Within r2SCAN+rVV10, BiSr2As2 (P4/mbm, #127) is found to have an ε″ (interband, 0.5 eV) of 14, an ε″ (interband, 0.75 eV) of 21, an ε″ (interband, 1 eV) of 25, an ε″ (interband, 1.25 eV) of 40, an ε″ (interband, 1.5 eV) of 26 and an ε″ (interband, 2 eV) of 13.
Zn3Ni7Y2 (P2/m, #10) was studied in DFT-r2SCAN, where its Y 4d partial density of states at the Fermi level per eV per Y atom equals 0.51, its Ni 3d partial density of states at the Fermi level per eV per Ni atom equals 0.54 and its Zn 3d partial density of states at the Fermi level per eV per Zn atom equals 0.016.
Sr3Cu2Sb4 (C2/m) was studied in r2SCAN+rVV10, where its atomic volume equals 28.4 Å³/atom.
Within DFT-r2SCAN, Cm4TiO4Se4 (C2/m, #12) is found to have a formation energy per atom of -2.79 eV atom⁻¹.
Within DFT-r2SCAN, LaMg5 (Cmmm) is found to have a CIELAB lightness of 87, a CIELAB a* of 0.00, a CIELAB yellow-blue coordinate b* of 4 and a C* (CIELAB color) of 4.
Within DFT-r2SCAN, Al2ZnV (I-4m2, #119) is found to have a V magnetic moment of 1.04 Bohr magnetons.
Within r2SCAN+SOC, Cs8O3Br2 (C2/m, #12) is found to have a spin splitting of the valence band of 0.00 meV, a valence-band spin-splitting coefficient α of 0.00 eV Å, a CB spin splitting of 0.00 meV and a conduction-band spin-splitting coefficient α of 0.00 eV Å.
Sn3Rh4La2Ge (P-4m2, #115) was studied in DFT-r2SCAN, where its formation energy per atom equals -0.81 eV atom⁻¹.
Rb2NaO8 (C2/m, #12) was studied in DFT-r2SCAN, where its magnitude of C_Q(Na) equals 1.39 MHz and its maximum sodium nuclear quadrupole resonance (NQR) frequency equals 0.737 MHz.
Within r2SCAN+U, ZrFeF6 (P-1, #2) is found to have an energy above the hull (EAH) of 20 meV per atom and a calculated density of 3.49 g/cm^3.
CuCo4Ta (F-43m, #216) was studied in DFT-r2SCAN, where its K_0 equals 202 GPa.
orthorhombic perovskite CrCaO3 was studied in r2SCAN+U shifted to the HSE06 gap, where its long-wavelength limit of the optical refractive index n_∞ equals 2.58, its high-frequency dielectric constant ε_∞ equals 6.64, its optical constant n at 589 nm equals 3.06, its optical anisotropy Δn in the long-wavelength limit equals 0.209, its birefringence at a wavelength of 589 nm equals 0.374 and its photon energy hν at the 1 per micron onset of direct absorption equals 2.34 eV.
Within r2SCAN shifted to the HSE06 gap, LaCaON (R3m, #160) is found to have a long-wavelength limit of the optical refractive index n_∞ of 2.27, a high-frequency dielectric constant ε_∞ of 5.15, an optical constant n at 589 nm of 2.39, an optical anisotropy Δn in the long-wavelength limit of 0.107, a birefringence at a wavelength of 589 nm of 0.135 and an Abbe number (ν_d) of 12.
TlCsTeSe3 (Cmcm, #63) was studied in r2SCAN+rVV10, where its formation energy per atom equals -0.49 eV atom⁻¹.
Within DFT-r2SCAN, Zn3Ni2Nb (P4/mmm, #123) is found to have an atomic volume of 13.0 Å³/atom.
Au2Nb2Ta (I4/mmm, #139) was studied in DFT-r2SCAN, where its absorption cross section per unit volume of a small sphere in water from 400 to 700 nm equals 11 μm²/μm³ and its absorption cross section per unit volume of a small sphere in water from 700 to 1350 nm equals 4.3 μm²/μm³.
Within r2SCAN+rVV10, Rb2Ag2HfSe4 (C222) is found to have a theoretical minimum direct band gap with spin-orbit coupling of 2.42 eV.
Within DFT-HSE06, C15H8O7S (P-1) is found to have a theoretical bandgap of 2.22 eV.
Within DFT-r2SCAN, GaPtMg (P-62m, #189) (remark: metallic, and in good metals electrons carry most of the heat) is found to have a B/G of 4.26, a longitudinal speed of sound of 3.96 km/s, a speed of sound (transverse waves) of 1.67 km/s, an average sound velocity of 1.89 km/s, a Debye temperature T_D of 220 K and a minimal lattice thermal conductivity (k_min) of 0.62 W/mK.
NpBi6O12 (R-3, #148) was studied in DFT-r2SCAN, where its electron density-of-states effective mass equals 6.2 m_0, its conduction band effective density of states N_c at 300 K equals 3.9e+20 cm⁻³, its energy separation to the next conduction band of the same spin equals 0.00 eV, its exchange splitting between the conduction band minima of the two spin channels equals 0.12 eV, its valence band DOS mass equals 24 m_0 and its effective density of states in the valence band at 300 K equals 2.9e+21 cm⁻³.
Within DFT-r2SCAN, Ir7V (Fm-3m, #225) is found to have a CIELAB lightness of 87, a CIELAB a* of 0.00, a CIELAB yellow-blue coordinate b* of 0.00 and a C* (CIELAB color) of 1.
Within DFT-r2SCAN, ordered LaGa0.8Al0.2 (P4/mmm, #123) is found to have an atomic volume of 27.0 Å³/atom.
Within DFT-r2SCAN, OsErB4 (Pbam, #55) is found to have an electronic density of states at the Fermi level N(E_F) of 0.13 per eV per atom.
NiGdP (P63/mmc, #194) was studied in DFT-r2SCAN, where its unscreened intraband plasma energy equals 3.37 eV, its lowest principal unscreened plasma frequency equals 2.16 eV, its lowest plasmon energy equals 16.70 eV, its solar energy absorption of an opaque layer equals 55 %, its visible light transmittance of a 10 nm film equals 39 % and its bandwidth of hyperbolic dispersion equals 0.00 eV.